Computed values

We ran LAK on r²SCAN geometries on an O atom (bonded to 4 In; 3.02 Å from the defect) at an O vacancy (charge 0; the missing O was bonded to 3 In; nearest metals In at 1.8 Å, In at 2.0 Å, In at 2.6 Å, In at 3.5 Å and In at 3.8 Å) in amorphous In2O3 (remark: such values missed their lab check; a learned potential made the glass; the structure isn't a minimum in HSE06) and found that its quadrupole coupling C_Q of ¹⁷O is 1.22 MHz.

When chlorine substituting for oxygen (Cl_O) in cubic O₃Y₂ (spin magnetic moments of 0 and 1 μB in charge states +1 and 0, respectively) is calculated with HSE06 + one-dimensional multiphonon theory (remark: from an extrapolated curve; near or past the s-wave limit, so it only shows fast capture; such values missed their lab check badly, and real capture can be far faster), the direct multiphonon capture cross-section at 300 K (electron capture at charge +1) is 2e-13 cm², the direct multiphonon capture cross-section at 150 K (electron capture at charge +1) is 3e-13 cm², the direct multiphonon capture cross-section at 450 K (electron capture at charge +1) is 1.6e-13 cm², the direct multiphonon capture coefficient at 300 K (electron capture at charge +1) is 3.3e-06 cm³/s and the activation energy of the capture cross-section near 300 K (electron capture at charge +1) is -0.01 eV.

When a pair made of nitrogen substituting for oxygen and the gallium vacancy (N_O–V_Ga) in β-Ga₂O₃ (C2/m, monoclinic) (CN(Ga site) = 4 O at 1.84 Å on average, CN(O site) = 3 Ga at 1.87 Å on average, total moment 1 μ_B in the -1 charge state and 0 μ_B in the -2 charge state, using the metastable structure of the -2 charge state) is calculated with HSE (remark: one charge is never the lowest (negative U)), the mass-weighted displacement ΔQ between the charge states (-1/-2) is 4.90 amu^½ Å and the largest displacement of an atom between the charge states (-1/-2) is 0.49 Å.

We ran ωB97X-D3(BJ) on the transition state of the gas-phase silylation Co(Me-amd)2 + Si2H6 → Co(Me-amd)(SiH3) + SiH3N(C(CH3)(NCH3))(CH3) (quartet path; Me-amd: N,N'-dimethylacetamidinate) and found that its Si-N distance (forming bond) is 1.85 Å and its Si-N Mayer bond order (forming bond) is 0.77.

When a surface Zn atom (bonded to 3 O, and to N of the adsorbate; 0.1 Å above the adsorbate-free surface's top heavy atom; one of 2 alike) beside the adsorbed product of the step Zr(NMe2)4 → Zr(NMe2)3* + NMe2* on pristine wurtzite ZnO(10-10) (0.75 nm⁻² coverage) is calculated with r²SCAN+rVV10 (remark: the product may have lower forms), the shortest bond length Zn-O is 1.93 Å, the longest bond length Zn-O is 2.02 Å and the bond length Zn-N (to the adsorbate) is 2.07 Å.

We ran r²SCAN on HSE06 geometries on ruthenium substituting for gallium (Ru_Ga) in wurtzite GaN (charge 0, spin 1/2, about Cs symmetry, nucleus: Ga with 4 N at 1.93 to 1.96 Å, 6.39 Å from the atom with the most spin, mean of 2 alike) (remark: the isotropic part lacks core polarization; in a test radical the isotropic part was over 25% off the all-electron value) and found that its isotropic ⁶⁹Ga hyperfine coupling a is 18.3 MHz and its axial ⁶⁹Ga hyperfine coupling b (A∥ = a + 2b) is 0.62 MHz.

We ran r²SCAN+rVV10 on the reaction Si-O + H2S → Si-SH + H-O of one molecule with one Si-O bond in bridged organosilica glass (SiCOH) with 25% CH₂ and 75% O bridges (simulated as Si₃₂C₁₆O₄₈H₃₂) (in the pre-reaction complex at one 1.63 Å bond selected for its low-energy transition state, attacked Si coordinated to 3 O and 1 C, leaving O to 2 Si at 138° to that bond) (remark: the glass is a bond-switching model) and found that its Bader charge of the attacked Si is 3.14 e, its Bader charge of the leaving O is -1.64 e, its Bader charge of the molecule's S is 0.04 e and its Bader charge of the transferred H is -0.02 e.

When an O atom (bonded to 4 In at 2.11 to 2.23 Å) in amorphous In-Ga oxide (In:Ga = 3:1) (defect-free, quenched sample 6) is calculated with r²SCAN with semicore states (remark: such values missed their lab check; a learned potential made the glass), the quadrupole coupling C_Q of ¹⁷O is 2.44 MHz.